First-principles data

Calculations on Ba3 Fe1 N3 (P6$_{3}$/m) with MACE-MPA-0 (machine-learned potential) yield a formation enthalpy of -0.60 eV per atom.

Calculations on Ba1 O2 Sn1 (P4mm) with r2SCAN+rVV10 (remark: doubtful: it includes the strain energy of another functional's geometry) yield a formation enthalpy of -2.12 eV per atom.

Calculations on Al1 Ga1 O6 Y2 (R3) with DFT (PBEsol) yield a formation enthalpy of -3.07 eV per atom.

With rev-vdW-DF2, we obtain for Al2Ge4O11 (P-1) an effective mass of electrons of 0.43 m_e.

Calculations on Se5 V2 (I4/mmm) (under 4 GPa) with DFT (PBEsol) (remark: doubtful: the k-mesh, or the interpolation on it, may be too coarse) yield a near-Fermi-level density of states (DOS, window half-width ≈ 0.2 eV) of 0.701 states/eV per atom.

With RPBE, we obtain for Cu1 O3 Zn2 (Cm) a net magnetization of 0.00 μB/atom.

Calculations on Al1 C6 Si2 (C222) (lattice fixed to that of AlSi$_{2}$O$_{6}$) with DFT (PBEsol) yield a theoretical bandgap of 0.00 eV.

Calculations on Bi1 Cd1 Cl1 O2 (P2$_{1}$/m) with PBE+D3(BJ) yield a distance from chlorine to the closest atom in its first coordination shell of 2.536 angstrom and a longest center-to-vertex distance in the Cl coordination polyhedron of 2.536 angstrom.

With GFN1-xTB (tight binding), we obtain for ordered Ge$_{0.2}$Si$_{0.8}$C (I$\bar{4}$m2) a bulk elastic modulus of 197 GPa.

Calculations on Al5 N2 P3 (R3m) with MACE-MPA-0 (machine-learned potential) yield a formation enthalpy of -0.69 eV per atom.

Calculations on Br1 Cs2 F1 (P4/mmm) with DFT (PBE) yield an effective mass of electrons of 0.37 m_e.

With MS2, we obtain for ordered Zr$_{0.5}$Hf$_{0.5}$O$_{2}$ (Pnc2) (remark: doubtful: it includes the strain energy of another functional's geometry) a formation enthalpy of -3.51 eV per atom.

With r2SCAN+D3(BJ), we obtain for Ga4Sb3P (P-43m) an average volume per atom of 26.1 A^3/atom.

Calculations on HgZn3Se4 (P3m1) with Stillinger-Weber (force field) yield an average volume per atom of 24.0 A^3/atom.

Calculations on ordered Hf$_{0.25}$Ti$_{0.75}$N (Cmmm) with SCAN yield a near-Fermi-level density of states (DOS, window half-width ≈ 0.2 eV) of 0.404 states/eV per atom.

With r2SCAN meta-GGA, we obtain for Li4 Mn3 O16 Ti5 (Cm) a highest spin magnetic moment among all atomic sites of 4.400 μB.

Calculations on As (Pm-3m) with r2SCAN+D3(BJ) yield a near-Fermi-level density of states (DOS, window half-width ≈ 0.2 eV) of 0.388 states/eV per atom.

Calculations on Be1 F3 Hg1 (Pm$\bar{3}$m) with r2SCAN meta-GGA yield an average volume per atom of 10.6 A^3/atom.

With PBE+D3(BJ), we obtain for ordered AlSe$_{0.5}$S$_{0.5}$ (P$\bar{6}$m2) (remark: doubtful) a cell parameter along the c axis of 15.99 angstrom.

With HSE06 hybrid DFT, we obtain for a sheet of HfSSe (+0.8% uniaxial strain along a shortest lattice vector) a theoretical bandgap of 1.46 eV.

Calculations on BaBiS2F (P4/nmm) with r2SCAN meta-GGA yield a theoretical direct band gap of 1.157 eV.

Calculations on a sheet of S2 W1 with HSE06@PBE yield a theoretical bandgap of 2.49 eV.

Calculations on Br1 Cs2 I1 O6 (Cm) (under biaxial strain of -3% in the (001) plane) with SevenNet-0 (machine-learned potential) yield an average volume per atom of 21.2 A^3/atom.

Calculations on B2Al4AsPSb4 (P3m1) with PET-OMAD-S+D3(BJ) (machine-learned potential) yield a G$_{VRH}$ of 32.49 GPa, a Young's modulus (Voigt–Reuss–Hill average) of 84.91 GPa, a single-crystal elastic constant C11 of 117.2 GPa, a single-crystal elastic constant C12 of 47.57 GPa, a single-crystal elastic constant C13 of 44.21 GPa and a single-crystal elastic constant C33 of 157.3 GPa.